Simulation summary

Q: What does BLYP give for GaInAgNaTe4 in #82 (remark: doubtful: it includes the strain energy of another functional's geometry)?
A: The excess enthalpy over a mechanical mixture of I-42m NaAgIn2Te4 and I-42m NaAgGa2Te4 is -1.405 meV/atom.

Q: What does mBEEF give for the (001) surface of Te in Pm-3m (13.0 Å film)?
A: The surface energy per unit area is 0.13 J/m².

Q: What does PET-MAD-S 1.6 (machine-learned potential) give for the neutral silver vacancy in AgAu2 in #141 (gold-rich, 24 atoms/cell)?
A: The E_f is 0.58 eV.

Task: estimate the SevenNet-l3i5 (machine-learned potential) result for BaPbAlBiO6 in F-43m.
Answer: formation energy from the elements -1.79 eV atom⁻¹